Calculated properties

* structural model 2 of the Si(001)/SiO$_{2}$ interface, Si dangling bond (backed by three Si, a centre of the Pb family) near the interface, 1.1 Å into the Si from interface 1, total charge -1, reaction: Si-H → H in one of that atom's back bonds: HISS (remark: one path at one site in one model; a carrier stays in the bands, so the reacting atoms have another charge; the same calculation in HSE06 missed its lab check) forward reaction barrier 1.86 eV, activation energy for the reverse reaction, E$_{a}$,r 0.29 eV, energy difference between final and initial states, E$_{f}$ − E$_{i}$ 1.57 eV